crystal & system & method & remark & result \\
\hline
reaction MoOCl3(g) + 8/3 SiH(CH3)3(g) → Mo(s) + 7/3 SiCl(CH3)3(g) + 1/3 SiCl2(g) + CO(g) + 17/6 H2(g) & - & CCSD(T) with measured sublimation enthalpies & - & ΔH(298 K) of reaction -1.16 eV \\
amorphous InGaZnO$_{4}$ generated with a cooling rate of 3 K/ps & Ga atom (bonded to 4 O; 3.92 Å from the defect) at an O vacancy holding one H (charge +1; as H on metal; the missing O was bonded to 2 Ga and 1 Zn; nearest metals Ga at 1.7 Å, Zn at 1.8 Å, Ga at 2.1 Å, Zn at 3.6 Å and In at 3.6 Å) & LAK on r²SCAN geometries & such values missed their lab check; a learned potential made the glass; includes a lasting rearrangement of the glass; the sign means little, as η is near 1 & quadrupole interaction constant C_Q of the ⁷¹Ga nucleus -24.5 MHz \\
amorphous Ga2O3 & Ga atom (with a share of the trapped electrons; neighbours O at 1.90, 1.91 and 1.96 Å; nearest metal Ga at 2.49 Å; 1.59 Å from the defect) at an O vacancy holding one H (charge -1; as H on metal; the missing O was bonded to 3 Ga; nearest metals Ga at 1.6 Å, Ga at 1.6 Å, Ga at 2.1 Å, Ga at 3.3 Å and Ga at 3.4 Å) & r²SCAN & a learned potential made the glass; metals trap two of the electrons, and in HSE06 such forms are almost never as stable as charge +1 & gain ΔN$_{s}$ in sphere-integrated s-state occupation, referenced to the same atom in the defect-free system 0.11 \\
interstitial H in a stack of monoclinic HfO2(010) between Mo(110) electrodes with 5.6 more O per nm² & 9.4×10¹³ defects/cm² in monoclinic HfO$_{2}$, 10.4 Å from the electrode's outermost atomic layer at interface 2 & r²SCAN & one site in one model & charge state at the electrode Fermi level -1 e; Bader electrons gained by the electrode from the defect -0.37; net atomic charge of H from Bader analysis -0.53 e; length of the shortest bond formed by the H atom, with Hf 1.97 Å \\
amorphous SiO$_{2}$ surface at a coverage of 4.1 OH per nm² & Cl atom (in C3H7Cl2Si; bonded to Si; one of 2 alike) of the adsorbed product of the step O-H* + Si(nPr)Cl3 → O-Si(nPr)Cl2* + HCl, θ = 0.69 nm⁻² & PBEsol ΔSCF on r²SCAN+rVV10 geometries & its lab check passed, but had no case like this; one small patch, and a learned potential made the glass; the surface is metastable, as it has a lower form; the product may have lower forms & Cl 2p3/2 BE (vs. E$_{vac}$ of the adsorbate-free surface, one-point calibration to experiment) 205.72 eV \\
individual molybdenum adatom on a two-monolayer pseudomorphic copper film on Ru(0001) & - & transition-state theory on PBEsol with r²SCAN+rVV10's prefactor & not checked against measurements; the adatom is metastable, as it's lower once it enters or rearranges the surface; functionals disagree on its spin; the added element's arrangement is assumed; the prefactor is assumed, and may be tenfold off & per-path rate constant for adatom exchange with a surface atom at 25 °C 2.7e+08 s⁻¹; per-path rate constant for adatom exchange with a surface atom at 100 °C 1.8e+09 s⁻¹; per-path rate constant for adatom exchange with a surface atom at 250 °C 1.6e+10 s⁻¹; per-path rate constant for adatom exchange with a surface atom at 400 °C 5.5e+10 s⁻¹ \\
gaseous GaCl2I⁻ & doublet, anion of: dichloroiodogallium & ωB97X-D3(BJ) & - & Ga–Cl distance (center to ligand) 2.248 Å; r(Ga-I) 2.604 Å; θ_Cl-Ga-Cl 107 degrees; Cl–Ga–I angle 108 degrees \\
Σ65 (740)[001] symmetric tilt grain boundary in diamond-cubic Si & - & HSE & not checked against measurements & ideal work of separation 2.65 J m-2 \\
dissociative electron capture by gaseous SiFCl$_{2}$Br to give SiFCl$_{2}$ + Br⁻ & - & r²SCAN-D4//ωB97X-D3(BJ) & not checked against measurements & thermochemical threshold at 0 K 0.62 eV \\
InF$_{3}$(01$\bar{1}$2) & reaction In* + F* + Zn(C2H5)2(g) → In(C2H5)* + ZnF(C2H5)(g) at a top In atom (originally bonded to 6 F), simulation cell with a 1.17 nm² cross-section parallel to the surface & rev-vdW-DF2//r²SCAN+rVV10 & not checked against measurements; a state may be metastable & ligand-uptake reaction energy 0.02 eV \\
gas-phase reaction [GaCl2(NMe2)]2 → 2 GaCl2(NMe2) & - & r²SCAN-D4//PBE0-D3(BJ) & not checked against measurements & ΔH$_{diss}$ at 298 K 233.5 kJ mol⁻¹ \\
aqueous cleavage of the In-O bond of In(OH)2(H2O)-OZn(OH)(H2O)2 (a cluster model of an oxide of In, Ga, Zn or Sn, such as IGZO or ITO) by F⁻ & +3 explicit H₂O, c(etchant) = 1 mol/L, metal first coordinates the entering group, alternative to the most favorable path found & PBE0-D3(BJ)/SMD//B3LYP-D4 & this method missed its lab check; rough, as a constrained structure stands in for a saddle; the metal has fewer neighbors than in many solids, so may react far more easily than its film; the metal may hold too few waters; ωB97M-V's barriers on metals are below measured ones; forms with a further bridge, which can be much lower, were left out & Gibbs free energy of activation ΔG‡ at 25 °C for the greatest climb from the reactants or any previously reached minimum 35.9 kJ mol⁻¹ \\